DFT results

ilmenite-type zinc metasilicate (space group #148), substitutional arsenic impurity at the silicon site (As_Si), 1 out of 8; optPBE-vdW; substitutional energy: 5.93 eV
L12 Ni₃Fe (space group #221), substitutional platinum impurity at the nickel site (Pt_Ni), 1 out of 24; PET-OMat-S (machine-learned potential); substitutional energy: -0.25 eV
InGa₃P₂As₂ (space group #38), substitutional selenium impurity at the arsenic site (Se_As), 1 out of 8; DFT-LDA (remark: doubtful: it includes the strain energy of another functional's geometry); substitutional energy: 0.23 eV
SbS₂ (space group #12), substitutional tellurium impurity at the antimony site (Te_Sb) (site 2 of 2), 1 out of 12; GAM (remark: doubtful: it includes the strain energy of another functional's geometry); substitutional energy: 1.85 eV
CaIn5O8 (space group F-43m), Sn substituting for In (4-fold site), 1 in 20; HSE (remark: doubtful); substitutional energy: 0.35 eV
VIr3 (space group Pm-3m), Li substituting for V, 1 in 8; GGA-PBEsol; substitutional energy: 1.51 eV
SnPtSe₄ (space group #12), substitutional arsenic impurity at the selenium site (As_Se) (next to 2 Pt and 1 Sn), 1 out of 24; PET-OMAD-S+D3(BJ) (machine-learned potential); substitutional energy: 0.68 eV
Zr₂Pt₂Se₇Te (space group #156), substitutional scandium impurity at the zirconium site (Sc_Zr) (site 1 of 2), 1 out of 6; PET-OMAD-S (machine-learned potential) (remark: doubtful: it includes the strain energy of another functional's geometry); substitutional energy: -0.27 eV
In₃Se₄ (space group #166), substitutional sodium impurity at the indium site (Na_In) (6-fold site), 1 out of 12; SevenNet-0 (machine-learned potential) (remark: doubtful: it includes the strain energy of another functional's geometry); substitutional energy: -1.13 eV
gamma′-Pt₃Al, substitutional tin impurity at the aluminum site (Sn_Al), 1 out of 8; rev-vdW-DF2 (remark: doubtful: it includes the strain energy of another functional's geometry); substitutional energy: 1.91 eV
Ca₂YCu₄Ge₄ (space group #12), substitutional strontium impurity at the calcium site (Sr_Ca), 1 out of 6; r²SCAN; substitutional energy: 0.57 eV
CuPS₃ (space group #136), substitutional tellurium impurity at the sulfur site (Te_S) (2-fold site), 1 out of 24; GAM (remark: doubtful: it includes the strain energy of another functional's geometry); substitutional energy: 0.89 eV